DFT results

## (CO2)2(SO3) [P21]
hybrid DFT (HSE06) results
calculated band gap: 6.24 eV